Calculated properties

## Bi2O2(SO4) (space group C2/c), interstitial N
the study of a defect (r2SCAN, against HSE06's band edges) results
defect formation energy (DFE) with EF at the center of the band gap, under defect-favoring growth conditions: 4.34 eV
interstitial formation energy at mid-gap (elemental reference): 3.31 eV

## LaScCu4 intermetallic (space group P6/mmm)
r²SCAN results
average volume per atom: 18.0 Å3/atom

## Er2Ti2O7 (space group Fd-3m)
r²SCAN results
crystallographic density Dx: 7.14 g/cm3
decomposition energy ΔEd (compound minus competing phases): -8 meV per atom
expt.: density 7000 kg/m³

## V6O13 (space group C2/m)
r²SCAN results
bulk modulus K: 185 GPa

## VS4I (space group P-1)
r²SCAN results
elastic shear modulus: 7 GPa
Young's modulus: 17 GPa

## MgCd2S3 (space group Cmc21), gap: HSE06, wavelength: 450, thickness: 500
r2SCAN with independent particles and HSE06's gap, where absorption reaches 1 per μm results
absorption onset (α = 1 μm⁻¹): 2.96 eV

## ordered Sn0.5Ge0.5Te (space group Pm)
HSE06 results
computed direct gap Eg^dir: 0.25 eV

## B6As (space group R-3m)
HSE06 results
remark: with a line 82% as strong at 996 cm⁻¹
wavenumber of the strongest Raman band above 50 cm⁻¹ at the HSE06 level: 315 cm^-1

## YAlGeO5 (space group Pbam)
r²SCAN results
crystallographic density Dx: 5.27 g/cm3
decomposition energy ΔEd (compound minus competing phases): -19 meV per atom
cohesive energy of the solid: 6.24 eV/atom

## Ti4TaGe3 (space group I4/mcm), (112) surface
r²SCAN results
surface energy: 1.99 J/m2

## Zr6Pd7Al16 (space group Fm-3m), (110) surface
PBEsol results
surface energy: 1.79 J/m2

## silver cadmium aluminum telluride AgCdAlTe3 (space group C2221), (110) face
r2SCAN+rVV10 results
ionization energy (IE) calculated with a semilocal XC functional: 5.16 eV
semilocal electron affinity χ = E_vac − EC: 3.70 eV

## lanthanum gallium oxide La4Ga2O (space group I4/mmm)
r2SCAN+rVV10 results
elongation of the Wulff shape: 1
equilibrium morphology flatness: 1.07
dominant facet family's share of the equilibrium crystal shape (ECS) area: 26 %
weighted surface energy γ̄ (Wulff shape): 0.93 J/m2
formation energy of a 5-nanometer particle: -1.040 eV/atom
particle sphericity from the Wulff construction: 0.96

## titanium vanadium oxide TiVO3 (space group R3c), (01-12) face
r²SCAN results
remark: may be polar
surface energy: 1.48 J/m2

## AcCu3 (space group P63/mmc)
r²SCAN results
average volume per atom: 20.2 Å3/atom

## thorium ruthenium carbide ThRu3C (space group Pm-3m), (110) face
r2SCAN+rVV10 results
electron work function: 3.88 eV